Calculations on an O atom (bonded to 4 In; 2.66 Å from the defect) at an O vacancy with one H 2.5 Å away (charge -1; as H on metal; the missing O was bonded to 1 In and 3 Zn; the metals nearest to the vacant site are In at 1.6 Å, Zn at 1.8 Å, Zn at 1.8 Å, Zn at 2.1 Å and In at 3.4 Å) in In-Zn-O in the amorphous phase (In:Zn at. ratio 1:2) with DFT-r2SCAN (remark: such values missed their lab check; a learned potential made the glass; it may ionize in a larger cell; metals trap two of the electrons, and in HSE06 such forms are almost never as stable as charge +1) yield a quadrupole coupling C_Q of ¹⁷O of -1.89 MHz and a field-gradient asymmetry η of 0.37.

With HSE06 on r2SCAN geometries, we obtain for an O atom (neighbours Ga at 1.80 Å (which has 4 O), Zn at 1.98 Å (4 O), In at 2.09 Å (5 O); 2.94 Å from the defect) at interstitial H (charge -1; as H on metal; nearest metals In at 2.0 Å, In at 2.0 Å, Ga at 2.6 Å, Zn at 3.2 Å and In at 3.3 Å) in amorphous In-Ga-Zn oxide (In:Ga:Zn = 2:3:1) (remark: such values missed their lab check; a learned potential made the glass; usually not the lowest form at this charge) a quadrupole coupling C_Q of ¹⁷O of -5.36 MHz and a field-gradient asymmetry η of 0.71.

Calculations on an O atom (bonded to 4 In; to 3 In without the defect; 3.70 Å from the defect) at interstitial H (charge -1; as H on metal; nearest metals In at 1.8 Å, In at 2.1 Å, In at 2.3 Å, In at 2.8 Å and In at 3.5 Å) in In-Ga-O in the amorphous phase (In:Ga at. ratio 3:1) with LAK on r2SCAN geometries (remark: such values missed their lab check; a learned potential made the glass; usually not the lowest form at this charge) yield a quadrupole coupling C_Q of ¹⁷O of -2.46 MHz.

Calculations on an O atom (bonded to 4 Zn at 1.96 to 2.09 Å) in Ga-Zn-O in the amorphous phase (Ga:Zn at. ratio 1:2) (defect-free, quenched sample 3) with DFT-r2SCAN (remark: such values missed their lab check; a learned potential made the glass) yield a quadrupole coupling C_Q of ¹⁷O of -1.60 MHz and a field-gradient asymmetry η of 0.24.

With HSE06 on r2SCAN geometries, we obtain for an O atom (bonded to 2 In and 2 Zn at 1.95 to 2.24 Å) in amorphous 2:1:3 indium-gallium-zinc oxide (defect-free, quenched sample 3) (remark: such values missed their lab check; a learned potential made the glass) a quadrupole coupling C_Q of ¹⁷O of 2.24 MHz.

Calculations on an O atom (bonded to 1 In and 3 Ga; 2.42 Å from the defect) at interstitial H (charge -1; as a hydroxyl; nearest metals Ga at 2.3 Å, Zn at 2.6 Å, Ga at 2.6 Å, In at 2.8 Å and Zn at 2.9 Å) in amorphous In-Ga-Zn oxide (In:Ga:Zn = 1:4:1) with DFT-r2SCAN (remark: such values missed their lab check; a learned potential made the glass; metals trap two of the electrons, and in HSE06 such forms are almost never as stable as charge +1; includes a lasting rearrangement of the glass) yield a quadrupole coupling C_Q of ¹⁷O of -2.63 MHz and a field-gradient asymmetry η of 0.65.

Calculations on an O atom (bonded to 2 In, 1 Ga and 1 Zn; 3.37 Å from the defect) at an O vacancy (charge 0; the missing O was bonded to 3 In and 1 Ga; nearest metals Ga at 1.5 Å, In at 2.2 Å, In at 2.2 Å, In at 2.8 Å and In at 3.6 Å) in amorphous 10:1:1 indium-gallium-zinc oxide with DFT-r2SCAN (remark: such values missed their lab check; a learned potential made the glass; the structure isn't a minimum in HSE06; includes a lasting rearrangement of the glass) yield a quadrupole coupling C_Q of ¹⁷O of 2.03 MHz and a field-gradient asymmetry η of 0.39.

Calculations on an O atom (bonded to 3 In and 1 Ga; 2.78 Å from the defect) at an O vacancy holding two H (charge 0; as two H on metals; the missing O was bonded to 2 In and 1 Ga; nearest metals Ga at 1.7 Å, In at 2.2 Å, In at 2.2 Å, In at 3.6 Å and Ga at 3.7 Å) in amorphous In-Ga oxide (In:Ga = 1:1) with LAK on r2SCAN geometries (remark: such values missed their lab check; a learned potential made the glass) yield a quadrupole coupling C_Q of ¹⁷O of -2.47 MHz.